Computed values

## MgVSiO4 in Imma
r2SCAN results
largest atomic magnetic moment: 2.07 Bohr magnetons
μ_0M_s: 0.00 T
E(lowest non-FM order) − E(FM): -306 meV per magnetic atom

## chromium boride Cr5B6 in Cmmm
r2SCAN results
largest atomic magnetic moment: 1.64 Bohr magnetons
μ_0M_s: 0.00 T
absolute DOS spin polarization at E_F: 0.00 %
E(lowest non-FM order) − E(FM): -65 meV per magnetic atom

## protactinium antimonide PaSb in Pm-3m
r²SCAN+rVV10 results
largest atomic magnetic moment: 1.36 Bohr magnetons
μ_0M_s: 0.41 T
absolute DOS spin polarization at E_F: 87 %
E(lowest non-FM order) − E(FM): 113 meV per magnetic atom

## tetragonal SrCuO2
r2SCAN results
largest atomic magnetic moment: 0.46 Bohr magnetons
μ_0M_s: 0.00 T
E(lowest non-FM order) − E(FM): -31 meV per magnetic atom

## V2ReCo in Fm-3m
r2SCAN results
largest atomic magnetic moment: 1.55 Bohr magnetons
μ_0M_s: 0.42 T
absolute DOS spin polarization at E_F: 34 %
E(lowest non-FM order) − E(FM): 7 meV per magnetic atom

## MnFe5Rh2 in Pn-3m
r2SCAN results
largest atomic magnetic moment: 3.64 Bohr magnetons
μ_0M_s: 2.26 T
absolute DOS spin polarization at E_F: 62 %
E(lowest non-FM order) − E(FM): 18 meV per magnetic atom

## Co3Ni5 in P2/m
r2SCAN results
largest atomic magnetic moment: 2.02 Bohr magnetons
μ_0M_s: 1.26 T
absolute DOS spin polarization at E_F: 69 %
E(lowest non-FM order) − E(FM): 79 meV per magnetic atom

## ScNi6In6 intermetallic in P6/mmm
r2SCAN results
remark: the magnetic order is undecided
largest atomic magnetic moment: 0.15 Bohr magnetons
μ_0M_s: 0.05 T
absolute DOS spin polarization at E_F: 12 %
E(lowest non-FM order) − E(FM): 1 meV per magnetic atom